ZrTa3C3As2 (001) surface (P2/m, No. 10), slab: large
functional: the study of adsorption in BEEF-vdW (on RPBE's structures)
BEEF-vdW ensemble standard deviation of the CO adsorption energy: 0.05 eV

Hf12Re5Os4Ag5 (100) surface (P4/m, No. 83)
functional: the study of adsorption in BEEF-vdW (on RPBE's structures)
BEEF-vdW ensemble standard deviation of the CO adsorption energy: 0.21 eV

Ir3Sb3Te8 (010) surface (Cmcm, No. 63)
functional: the study of adsorption in BEEF-vdW (on RPBE's structures)
BEEF-vdW ensemble standard deviation of the CO adsorption energy: 0.03 eV
BEEF-vdW ensemble standard deviation of the COOH adsorption energy: 0.20 eV
BEEF-vdW ensemble uncertainty in the adsorption energy difference between CO and COOH: 0.18 eV